Computed values

Compound	Space group	Case	Theory	Remark	Conduction-band effective mass [m0]
Ca3MgSe4	Pm-3m	-	PBEsol	-	0.17
YLuSiGeO7	P1	-	mBJ	-	0.58
SrCa3O4	C2/m	-	optB88-vdW	doubtful	0.55
Mg2CdZnS4	Pm	-	WC	-	0.21
Sc2TaNbO8	P2	-	PBE	-	2.04
HfSnCl8	P2	-	PBE+D3(BJ)	doubtful	3.11
WSSe	P-3m1	-	r2SCAN	-	0.49
Bi2VSbO8	P-1	-	r2SCAN	-	0.56
KRbSn2O3	R-3m	-	revPBE	-	0.34
Sb2Se2Te	R-3m	sheet, 2 layers	r2SCAN+D4	doubtful: the k-points may have missed a band edge, or a crossing of bands	0.11
GeLuScTiO6	R3	-	optB88-vdW	-	1.92
In3GaSe3S	Cm	nanosheet, 2 monolayers	LDA	-	0.17
HgSbS3	-	sheet	PBEsol+D3	-	0.36
BaSrC4N4S4	C2	-	SCAN	-	1.66
HfGeSi4N8	Pm	-	PBEsol	-	0.65
3R-WS2	R3m	nanosheet, 3 monolayers	LDA	-	0.62
InAlP2	P3m1	-	WC	-	0.35
LaLuY2O6	P3m1	-	PBE	-	1.67
HfTiO4	I41md	-	PBEsol	-	1.23
InGaAl2Sb4	Cm	-	r2SCAN	-	0.06
Ba2TeS	P4/mmm	-	PBEsol	-	0.36
CaMg2S3O12	P63/m	-	PBE	-	0.66
AlSe	C2/m	sheet, 4 layers	rev-vdW-DF2	-	0.39
MoWS4	Cm	nanosheet, 2 monolayers	PBE+D3(BJ)	doubtful	0.75
Al4B4N4AsP3	P-6m2	-	r2SCAN+rVV10	doubtful: the gap is so narrow that the bands may be inverted	0.11
SrCaPCl	P4/mmm	-	PBE	doubtful: the gap is so narrow that the bands may be inverted	0.16
LaLuZr2O7	Imma	-	PBEsol	-	0.63
Ga3AlP3Sb	Pmm2	-	PW91	doubtful	0.17
La2Sc8AlInN12	C2/m	-	mBJ	-	0.53
Cs2PdPt2Se4	Fmmm	-	LDA	-	0.72
Al2SnO5	Cmcm	-	PBEsol	-	0.38
BN	P-6m2	-	rev-vdW-DF2	-	0.85